Relaxed structures from a DFT study of Ge on Al's site at the Sb core of the 90° Shockley partial in AlSb (F-43m)

They can include metastable forms and reference structures, such as a clean host or a free molecule. Learned potentials proposed many of the starting structures, and made any amorphous part.

The defect in the dipole's cell (Al287GeSb288, charge -2, net moment 1 μB), relaxed in r2SCAN:
576
Lattice="21.3824 -21.4636 0.0156 23.9224 21.4636 -0.0279 0 0 17.4789" pbc="T T T"
Al 24.739 -17.43 0.015
Sb 24.629 -14.754 0.01
Al 19.569 -13.878 0.009
Al 27.117 -13.81 0.005
Sb 11.953 -11.207 0.008
Sb 19.551 -11.193 0.009
Sb 27.088 -11.148 0.005
Al 22.082 -10.29 0.01
Sb 22.13 -7.611 0.015
Sb 29.621 -7.61 0.003
Al 32.134 -6.755 0.013
Al 9.376 -6.674 0.012
Al 17.096 -6.705 0.004
Al 24.657 -6.699 0.014
Sb 32.19 -4.094 0.018
Sb 39.478 -4.117 -0.004
Sb 9.284 -3.993 0.017
Sb 17.233 -4.027 0.002
Sb 24.79 -4.023 0.022
Al 34.702 -3.283 0.03
Al 4.181 -3.118 0.008
Al 19.804 -3.138 0.014
Al 27.319 -3.107 0.021
Sb 35.073 -0.648 0.037
Sb 20.176 -0.477 0.015
Sb 27.614 -0.436 0.035
Ge 38.973 0.299 0.006
Al 22.71 0.447 0.021
Al 1.243 0.458 0.019
Al 30.147 0.475 0.04
Sb 23.02 3.116 0.012
Sb 30.602 3.132 0.018
Sb 15.629 3.257 -0.003
Al 25.557 4.029 0.02
Al 33.202 3.981 0.01
Al 18.124 4.068 0.008
Sb 18.202 6.722 0.002
Sb 25.683 6.708 0.006
Sb 33.283 6.677 0.001
Al 35.846 7.534 -0.017
Al 20.701 7.608 -0.001
Al 28.218 7.603 0.013
Sb 20.728 10.276 -0.007
Sb 28.261 10.286 -0.002
Al 15.733 11.076 -0.007
Al 23.23 11.184 -0.01
Al 30.795 11.179 0.001
Sb 15.721 13.718 -0.004
Sb 23.193 13.859 -0.019
Sb 30.773 13.865 -0.012
Al 18.184 14.68 -0.014
Al 25.702 14.76 -0.018
Al 20.541 18.307 -0.024
Sb 3.793 -0.45 0.091
Al 8.665 0.434 0.063
Al 15.094 0.668 0.327
Al 12.729 0.662 1.41
Sb 13.328 -3.901 2.021
Al 13.265 -6.609 2.115
Al 33.881 0.405 2.142
Sb 11.931 3.171 2.061
Al 7.062 4.086 2.143
Al 9.471 7.648 2.123
Sb 18.471 -18.327 2.19
Al 20.986 -17.423 2.194
Sb 20.863 -14.75 2.191
Sb 28.362 -14.715 2.172
Al 15.736 -13.913 2.191
Al 23.378 -13.852 2.192
Sb 15.746 -11.205 2.183
Sb 23.346 -11.177 2.192
Sb 30.826 -11.164 2.169
Al 10.694 -10.251 2.199
Al 18.286 -10.292 2.196
Al 25.857 -10.263 2.195
Al 33.343 -10.333 2.184
Sb 33.334 -7.686 2.193
Sb 18.337 -7.601 2.205
Sb 25.898 -7.592 2.196
Sb 10.712 -7.532 2.192
Al 35.854 -6.905 2.193
Al 20.884 -6.709 2.203
Al 28.414 -6.692 2.191
Sb 35.842 -4.283 2.198
Sb 5.5 -3.991 2.201
Sb 21.024 -4.03 2.215
Sb 28.528 -4.02 2.2
Al 38.253 -3.238 2.188
Al 15.975 -3.078 2.166
Al 23.574 -3.116 2.213
Al 31.05 -3.132 2.203
Al 8.027 -3.04 2.24
Sb 37.687 -0.612 2.217
Sb 31.339 -0.461 2.214
Sb 23.895 -0.447 2.237
Al 19.045 0.429 2.231
Al 26.452 0.467 2.248
Al 42.811 0.48 2.166
Sb 34.495 3.036 2.18
Sb 4.603 3.121 2.183
Sb 19.292 3.102 2.193
Sb 26.807 3.135 2.21
Al 37.144 3.831 2.175
Al 21.8 4.017 2.2
Al 29.381 4.014 2.232
Al 14.377 4.149 2.152
Sb 37.127 6.57 2.156
Sb 21.924 6.694 2.186
Sb 29.485 6.704 2.201
Sb 14.445 6.791 2.183
Al 16.964 7.593 2.187
Al 24.437 7.609 2.19
Al 32.043 7.57 2.211
Sb 16.979 10.244 2.189
Sb 24.483 10.29 2.178
Sb 32.083 10.278 2.187
Al 19.472 11.151 2.178
Al 27.002 11.197 2.181
Sb 19.439 13.816 2.173
Sb 26.982 13.879 2.172
Al 21.925 14.737 2.165
Al 29.507 14.789 2.175
Sb 21.815 17.412 2.155
Al 24.299 18.327 2.154
Sb 23.947 21 2.154
Sb 16.547 -0.456 2.262
Al 5.11 0.466 2.251
Sb 7.711 -0.365 2.413
Sb 12.769 -0.409 3.941
Sb 35.028 -0.706 4.232
Al 39.11 0.436 4.248
Sb 14.509 -7.533 4.337
Al 12.169 -3.008 4.265
Sb 41.644 -0.466 4.335
Sb 15.543 3.107 4.317
Sb 38.569 3.082 4.341
Al 41.087 4.028 4.343
Al 10.731 4.127 4.269
Sb 10.717 6.783 4.295
Sb 25.573 17.426 4.343
Al 20.568 18.322 4.34
Sb 22.248 -18.33 4.38
Al 24.749 -17.424 4.384
Sb 17.066 -14.758 4.372
Sb 24.631 -14.751 4.377
Al 19.594 -13.86 4.378
Al 27.13 -13.843 4.372
Sb 11.96 -11.209 4.374
Sb 19.57 -11.18 4.376
Sb 27.093 -11.173 4.374
Al 22.097 -10.282 4.378
Al 29.598 -10.279 4.361
Al 14.483 -10.247 4.359
Sb 22.148 -7.605 4.38
Sb 29.616 -7.619 4.374
Al 32.127 -6.766 4.376
Al 17.074 -6.669 4.387
Al 24.672 -6.689 4.382
Al 9.457 -6.549 4.383
Sb 32.157 -4.113 4.397
Sb 39.499 -4.102 4.372
Sb 17.173 -3.98 4.401
Sb 24.818 -4.016 4.388
Sb 9.487 -3.815 4.391
Al 34.67 -3.329 4.369
Al 4.154 -3.125 4.374
Al 19.767 -3.119 4.396
Al 27.349 -3.099 4.398
Sb 3.783 -0.455 4.372
Sb 27.722 -0.441 4.411
Al 15.27 0.419 4.419
Al 1.255 0.465 4.354
Al 22.685 0.451 4.437
Sb 23.028 3.12 4.387
Sb 30.66 3.081 4.408
Sb 8.236 3.262 4.361
Al 33.279 3.891 4.418
Al 18.049 3.99 4.367
Al 25.564 4.037 4.391
Sb 33.319 6.613 4.394
Sb 18.169 6.662 4.367
Sb 25.693 6.721 4.375
Al 35.865 7.532 4.352
Al 20.673 7.573 4.367
Al 28.229 7.627 4.377
Al 13.213 7.652 4.364
Sb 20.714 10.245 4.357
Sb 13.209 10.298 4.366
Sb 28.286 10.317 4.364
Al 15.732 11.112 4.373
Al 23.215 11.168 4.361
Al 30.825 11.229 4.362
Sb 15.718 13.758 4.378
Sb 23.184 13.844 4.35
Sb 30.84 13.935 4.354
Al 18.192 14.697 4.359
Al 25.689 14.752 4.352
Sb 20.134 -0.457 4.478
Al 30.316 0.397 4.525
Al 8.825 0.673 4.698
Al 11.183 0.656 5.786
Sb 11.904 3.172 6.437
Sb 15.765 -11.169 6.542
Sb 30.836 -11.164 6.542
Al 13.26 -6.609 6.544
Sb 13.315 -3.899 6.54
Al 38.259 -3.167 6.535
Sb 38.025 -0.484 6.463
Al 42.854 0.473 6.52
Al 14.398 4.041 6.514
Al 37.246 3.957 6.548
Sb 14.429 6.71 6.532
Sb 37.177 6.658 6.539
Al 9.48 7.64 6.496
Al 16.942 7.564 6.547
Sb 16.972 10.221 6.548
Sb 24.476 10.282 6.545
Sb 32.083 10.285 6.544
Al 19.47 11.129 6.54
Al 26.995 11.186 6.545
Sb 19.45 13.793 6.527
Sb 26.969 13.865 6.537
Al 21.93 14.739 6.536
Al 29.492 14.767 6.531
Sb 21.829 17.414 6.525
Al 24.312 18.338 6.533
Sb 24.013 21.018 6.538
Sb 18.461 -18.331 6.562
Al 20.978 -17.429 6.568
Sb 20.865 -14.751 6.566
Sb 28.361 -14.707 6.574
Al 15.778 -13.863 6.556
Al 23.381 -13.854 6.566
Sb 23.348 -11.176 6.565
Al 10.695 -10.253 6.558
Al 18.305 -10.279 6.559
Al 25.859 -10.261 6.557
Al 33.345 -10.299 6.563
Sb 18.355 -7.598 6.556
Sb 25.903 -7.589 6.566
Sb 33.344 -7.649 6.569
Sb 10.71 -7.536 6.563
Al 35.858 -6.832 6.574
Al 20.899 -6.708 6.564
Al 28.42 -6.688 6.563
Sb 35.84 -4.186 6.584
Sb 5.471 -4.021 6.551
Sb 21.041 -4.034 6.563
Sb 28.551 -4.021 6.577
Al 7.986 -3.064 6.557
Al 23.59 -3.118 6.571
Al 31.054 -3.057 6.579
Al 15.929 -3.046 6.608
Sb 23.954 -0.455 6.585
Sb 31.748 -0.498 6.589
Al 18.821 0.438 6.643
Al 35.431 0.377 6.64
Al 4.892 0.456 6.605
Al 26.496 0.464 6.584
Sb 34.708 3.002 6.583
Sb 4.593 3.133 6.561
Sb 19.259 3.095 6.56
Sb 26.82 3.137 6.569
Al 21.78 4.006 6.561
Al 29.391 4.023 6.568
Al 7.063 4.096 6.573
Sb 21.913 6.686 6.554
Sb 29.487 6.712 6.557
Al 24.429 7.602 6.553
Al 32.044 7.579 6.554
Sb 7.38 -0.442 6.654
Sb 16.21 -0.374 6.781
Sb 11.148 -0.433 8.299
Al 11.799 -3.034 8.626
Al 39.187 0.436 8.637
Al 10.743 4.111 8.635
Sb 17.064 -14.752 8.747
Al 27.119 -13.807 8.746
Sb 11.955 -11.194 8.749
Sb 27.094 -11.144 8.746
Al 14.493 -10.276 8.731
Al 29.606 -10.264 8.728
Sb 14.542 -7.58 8.706
Sb 29.633 -7.601 8.745
Al 17.099 -6.7 8.744
Sb 39.51 -4.14 8.683
Sb 17.234 -4.023 8.742
Sb 20.175 -0.475 8.748
Sb 41.693 -0.473 8.711
Al 22.709 0.449 8.747
Al 30.328 0.397 8.661
Sb 8.299 3.126 8.726
Sb 23.019 3.119 8.745
Sb 30.66 3.085 8.733
Sb 38.574 3.074 8.737
Sb 15.626 3.256 8.735
Al 33.276 3.896 8.734
Al 25.557 4.032 8.742
Al 41.09 4.029 8.729
Al 18.12 4.07 8.745
Sb 33.316 6.62 8.721
Sb 18.199 6.723 8.736
Sb 25.681 6.712 8.739
Sb 10.708 6.766 8.679
Al 13.213 7.618 8.714
Al 20.699 7.608 8.738
Al 28.217 7.607 8.737
Al 35.857 7.551 8.72
Sb 13.208 10.271 8.722
Sb 20.728 10.274 8.731
Sb 28.261 10.29 8.731
Al 15.728 11.097 8.728
Al 23.229 11.185 8.73
Al 30.795 11.182 8.727
Sb 15.717 13.745 8.731
Sb 23.195 13.859 8.724
Sb 30.771 13.868 8.722
Al 18.198 14.666 8.704
Al 25.702 14.763 8.725
Sb 25.593 17.438 8.721
Al 20.57 18.309 8.709
Sb 22.238 -18.335 8.761
Al 24.737 -17.429 8.76
Sb 24.631 -14.751 8.753
Al 19.592 -13.854 8.752
Sb 19.566 -11.172 8.75
Al 22.095 -10.277 8.75
Sb 22.142 -7.6 8.755
Al 9.376 -6.675 8.751
Al 24.669 -6.691 8.752
Al 32.145 -6.736 8.76
Sb 32.196 -4.074 8.761
Sb 9.281 -3.993 8.758
Sb 24.809 -4.016 8.76
Al 34.724 -3.313 8.825
Al 4.182 -3.115 8.754
Al 19.805 -3.136 8.751
Al 27.342 -3.097 8.751
Sb 3.803 -0.448 8.847
Sb 27.727 -0.439 8.759
Al 8.658 0.435 8.805
Al 1.258 0.461 8.793
Sb 35.242 -0.692 9.14
Al 15.088 0.667 9.066
Al 12.726 0.661 10.149
Sb 37.849 -0.685 10.64
Sb 13.327 -3.9 10.761
Sb 11.93 3.171 10.799
Sb 18.462 -18.334 10.941
Al 20.976 -17.426 10.946
Sb 20.861 -14.751 10.937
Sb 28.362 -14.715 10.913
Al 15.737 -13.903 10.929
Al 23.377 -13.852 10.936
Sb 15.747 -11.197 10.926
Sb 23.348 -11.176 10.933
Sb 30.826 -11.164 10.911
Al 10.695 -10.251 10.94
Al 18.287 -10.288 10.936
Al 25.859 -10.26 10.935
Al 33.342 -10.333 10.926
Sb 33.334 -7.686 10.938
Sb 18.338 -7.598 10.945
Sb 25.903 -7.589 10.937
Sb 10.712 -7.532 10.934
Al 20.885 -6.707 10.94
Al 28.42 -6.686 10.931
Al 13.265 -6.608 10.857
Sb 5.499 -3.992 10.945
Sb 28.541 -4.013 10.939
Al 38.271 -3.316 10.87
Al 15.974 -3.077 10.905
Al 23.575 -3.114 10.942
Al 26.461 0.467 10.924
Al 42.792 0.464 10.927
Sb 4.604 3.121 10.926
Sb 19.291 3.104 10.929
Sb 26.808 3.136 10.925
Al 37.143 3.869 10.906
Al 21.799 4.02 10.934
Al 29.382 4.014 10.909
Al 7.063 4.086 10.884
Al 14.377 4.148 10.891
Sb 37.124 6.595 10.904
Sb 21.922 6.696 10.925
Sb 29.486 6.704 10.915
Sb 14.445 6.789 10.919
Al 9.471 7.648 10.863
Al 16.964 7.591 10.921
Al 24.436 7.611 10.924
Al 32.043 7.573 10.905
Sb 16.979 10.242 10.917
Sb 24.482 10.291 10.918
Sb 32.084 10.28 10.906
Al 19.473 11.148 10.915
Al 27.002 11.197 10.917
Sb 19.439 13.812 10.905
Sb 26.981 13.879 10.913
Al 21.925 14.736 10.908
Al 29.506 14.789 10.914
Sb 21.814 17.408 10.9
Al 24.296 18.33 10.903
Sb 23.937 21.001 10.927
Al 35.858 -6.917 10.953
Sb 35.843 -4.295 10.998
Sb 21.025 -4.028 10.952
Al 31.065 -3.12 10.956
Al 8.026 -3.041 10.983
Sb 16.546 -0.456 10.999
Sb 31.403 -0.452 10.964
Sb 23.9 -0.446 10.951
Al 19.043 0.43 10.964
Al 5.109 0.465 11.008
Sb 34.504 3.047 10.973
Sb 7.71 -0.366 11.159
Al 33.95 0.411 11.165
Sb 12.773 -0.409 12.681
Al 12.171 -3.007 13.005
Sb 41.461 -0.479 13.036
Al 38.826 0.356 13.023
Al 10.732 4.123 13.009
Sb 10.716 6.778 13.033
Sb 22.251 -18.334 13.124
Al 24.751 -17.424 13.126
Sb 17.035 -14.792 13.112
Sb 24.63 -14.752 13.119
Al 19.569 -13.88 13.118
Al 27.13 -13.843 13.113
Sb 11.957 -11.213 13.122
Sb 19.557 -11.197 13.116
Sb 27.093 -11.172 13.115
Al 14.479 -10.252 13.103
Al 22.086 -10.293 13.117
Al 29.598 -10.277 13.102
Sb 22.14 -7.614 13.119
Sb 29.617 -7.615 13.116
Sb 14.508 -7.537 13.079
Al 32.131 -6.766 13.123
Al 17.072 -6.672 13.128
Al 24.663 -6.695 13.119
Al 9.458 -6.55 13.123
Sb 32.184 -4.107 13.139
Sb 39.487 -4.121 13.096
Sb 17.172 -3.982 13.14
Sb 24.805 -4.021 13.122
Sb 9.489 -3.816 13.131
Al 4.15 -3.129 13.119
Al 19.766 -3.12 13.132
Al 27.334 -3.104 13.122
Sb 3.77 -0.459 13.127
Sb 27.647 -0.436 13.126
Al 1.237 0.459 13.118
Al 30.186 0.472 13.132
Sb 38.498 3.03 13.081
Sb 15.545 3.107 13.056
Sb 23.028 3.119 13.119
Sb 30.608 3.133 13.123
Sb 8.238 3.259 13.1
Al 18.052 3.99 13.105
Al 25.564 4.037 13.112
Al 33.205 3.986 13.138
Al 41.039 3.987 13.083
Sb 18.171 6.662 13.103
Sb 25.694 6.719 13.106
Sb 33.287 6.679 13.114
Al 35.854 7.527 13.101
Al 13.212 7.642 13.102
Al 20.674 7.576 13.109
Al 28.231 7.623 13.1
Sb 20.711 10.25 13.101
Sb 13.207 10.286 13.104
Sb 28.287 10.313 13.097
Al 15.736 11.083 13.11
Al 23.215 11.167 13.103
Al 30.825 11.226 13.09
Sb 15.724 13.72 13.119
Sb 23.18 13.844 13.096
Sb 30.841 13.933 13.089
Al 18.187 14.679 13.092
Al 25.686 14.749 13.095
Sb 25.567 17.424 13.09
Al 20.544 18.325 13.072
Al 34.688 -3.282 13.169
Sb 20.134 -0.457 13.209
Al 15.274 0.419 13.159
Al 22.685 0.45 13.156
Sb 35.114 -0.671 13.296
Al 8.831 0.67 13.438
Al 11.188 0.656 14.525
Al 42.722 0.45 15.218
Sb 11.907 3.171 15.176
Al 9.477 7.63 15.234
Sb 18.449 -18.344 15.285
Al 20.971 -17.438 15.302
Sb 20.852 -14.762 15.304
Sb 28.358 -14.712 15.313
Al 15.724 -13.925 15.294
Al 23.37 -13.861 15.304
Sb 15.74 -11.216 15.282
Sb 23.339 -11.183 15.304
Sb 30.828 -11.177 15.281
Al 10.694 -10.251 15.301
Al 18.282 -10.307 15.298
Al 25.851 -10.267 15.296
Al 33.337 -10.325 15.302
Sb 33.331 -7.681 15.309
Sb 18.342 -7.619 15.295
Sb 25.891 -7.594 15.305
Sb 10.711 -7.535 15.304
Al 35.851 -6.902 15.314
Al 20.886 -6.721 15.302
Al 28.407 -6.694 15.301
Al 13.261 -6.609 15.284
Sb 35.832 -4.278 15.331
Sb 5.474 -4.029 15.29
Sb 21.03 -4.044 15.301
Sb 28.518 -4.022 15.314
Sb 13.318 -3.899 15.28
Al 38.245 -3.252 15.286
Al 7.988 -3.066 15.296
Al 23.577 -3.126 15.307
Al 31.036 -3.133 15.318
Al 15.932 -3.046 15.348
Sb 37.72 -0.621 15.278
Sb 23.922 -0.46 15.319
Sb 31.329 -0.465 15.343
Al 4.901 0.454 15.343
Al 26.447 0.477 15.312
Sb 34.458 3.01 15.315
Sb 4.598 3.13 15.299
Sb 19.264 3.096 15.3
Sb 26.795 3.144 15.306
Al 37.103 3.801 15.276
Al 14.401 4.038 15.254
Al 21.787 4.004 15.3
Al 29.353 4.042 15.307
Al 7.066 4.092 15.311
Sb 37.118 6.549 15.288
Sb 14.431 6.706 15.272
Sb 21.917 6.684 15.294
Sb 29.474 6.726 15.296
Al 16.946 7.554 15.288
Al 24.434 7.596 15.293
Al 32.023 7.61 15.294
Sb 16.977 10.208 15.29
Sb 24.478 10.276 15.285
Sb 32.075 10.306 15.285
Al 19.467 11.138 15.286
Al 26.999 11.178 15.284
Sb 19.436 13.806 15.28
Sb 26.971 13.857 15.276
Al 21.919 14.743 15.277
Al 29.494 14.759 15.271
Sb 21.803 17.423 15.264
Al 24.291 18.337 15.273
Sb 23.921 21.011 15.275
Sb 7.386 -0.445 15.393
Al 33.89 0.347 15.37
Al 18.829 0.438 15.382
Sb 16.216 -0.373 15.521
Sb 11.155 -0.433 17.037
Sb 14.541 -7.587 17.445
Al 11.801 -3.034 17.365
Al 10.744 4.109 17.374
Sb 10.708 6.763 17.418
Sb 22.24 -18.337 17.489
Sb 17.034 -14.794 17.481
Al 14.488 -10.286 17.469
Al 29.6 -10.272 17.466
Sb 41.588 -0.464 17.462
Sb 38.546 2.996 17.46
Sb 8.301 3.124 17.465
Al 41.077 3.981 17.453
Al 13.214 7.612 17.454
Sb 13.208 10.263 17.462
Sb 25.591 17.436 17.451
